compound & symmetry & case & method & remark & result \\
\hline
Ta2N & P-3m1 & randomly distributed substitutional W on Ta sites, Ta-site fraction 18%, overall site fraction 12.1/100 & GGA-PBEsol & - & relative volume difference from the pristine crystal with the same number of sites (uncertain by 0.5 percentage points or more) -1.7 % \\
chlorinated monoclinic HfO2(-111), with 2.3 terminal Cl and 6.9 bridging Cl per nm² & - & one impact of a neutral 25 eV Ar atom, incident along the normal, aimed at a point 0.1 Å from the highest Hf atom, on a line that passes 0.10 Å from Hf at the top and 1.27 Å from O 1.5 Å below the top, slab at 0 K, depths below the host's highest atom, negative above it & r2SCAN molecular dynamics & the total energy wasn't well conserved; one trajectory, not a mean & kinetic energy (KE) of the substrate atoms at a simulation time of 516.4 fs 5.08 eV \\
Zr replacing Si near the interface of (100)-oriented orthorhombic Hf0.5Zr0.5O2 on amorphous SiO2 & - & 1.1 Å deep in the a-SiO2 layer measured from interface 1, bonded to 4 O & TASK & one site in one model; shallow levels aren't counted & favoured charge state with the Fermi level at the valence band edge of orthorhombic Hf0.5Zr0.5O2 2 e; lowest-formation-energy charge state at the CBM of orthorhombic Hf0.5Zr0.5O2 -1 e \\
aqueous cleavage of the Si-Si bond of SiH(OSiH3)(SiH3)-SiH3 (a cluster model of silicon's native oxide) by water (helped by NH3) & - & 3 additional explicit waters, etchant concentration 1 mol/L, associative mechanism, alternative to the lowest-energy path located & ωB97M-V/SMD//B3LYP-D4 & this method missed its lab check & ΔG‡(25 °C, largest rise from reactants or any earlier minimum) 56.2 kJ mol⁻¹ \\